DFT results

Within PBE0, triclinic ordered Hf₀.₂₅Zr₀.₅Ti₀.₂₅O₂ (P-1) (remark: doubtful: it includes the strain energy of another functional's geometry) is found to have an enthalpy of mixing ΔH_mix from the C2/m end members HfTi₃O₈ and HfZr₃O₈ of 13.62 meV/atom.
Within r2SCAN, tetragonal GaAl₂PAs₂ (I-4m2) is found to have a directionally averaged hole effective mass (harmonic mean) of 0.243 m₀.
A (11-20)-oriented surface of rhombohedral Li₄PCl (R-3m) (slab thickness = 8.4 Å) was studied in PBE, where its ionisation energy equals 3.97 eV.
Within LDA, a neutral O vacancy (next to 1 Sn and 1 Ti) in orthorhombic Ba₂TiSnO₆ (Amm2) (40-atom supercell, referenced to the pure elements) (remark: doubtful: it includes the strain energy of another functional's geometry) is found to have an E_f of 4.82 eV.
Within r2SCAN, a (1 1 0)-oriented surface of monoclinic TiMoNi₄ (C2/m) (slab thickness = 10.1 Å) is found to have a vacuum work function of 4.48 eV.
trigonal ordered In₀.₅Ga₀.₂₅Al₀.₂₅N (P3m1) was studied in mBJ, where its computed width of the largest electronic gap close to EF equals 1.351 eV and its computed E_gap (HOMO-LUMO) equals 1.351 eV.
Within r2SCAN, a neutral In vacancy in Zr₂InC MAX phase (32-atom supercell, referenced to the pure elements) is found to have an E_f of 2.80 eV.
orthorhombic NaLaHf₂O₆ (Imm2) was studied in PBEsol, where its volume per atom equals 13.1 Å³/atom.
The (101) surface of Zr2Si (I4/mcm) (6.2 Å film) was studied in PBEsol, where its vacuum work function equals 3.35 eV.
A (0001)-oriented surface of beta-tin nitride (slab thickness = 6.9 Å) was studied in PBE+D3(BJ), where its computed lowest direct band-gap energy E_dir equals 0.239 eV. Experiment gives bulk Sn3N4 (γ, spinel, Fd-3m) a band gap of 1.55 eV.
A (1 1 0)-oriented surface of Heusler Ru₂FeSn (slab thickness = 4.3 Å) was studied in r2SCAN, where its computed bandgap equals 0.00 eV.
Within PBEsol, a (1 1 0)-oriented surface of tetragonal CrCo₂ (I4/mmm) (slab thickness = 10.4 Å) (remark: doubtful) is found to have a vacuum work function of 4.90 eV.